{"compound": "NaCuAl2Te4", "space_group": "I-4", "method": "hybrid DFT (HSE06)", "calculated minimum vertical gap between the valence and conduction bands [eV]": 2.28}
{"compound": "ScRhSe", "space_group": "F-43m", "method": "r2SCAN with spin-orbit coupling", "E_inv (r2SCAN, negative for inverted bands) [eV]": -0.32}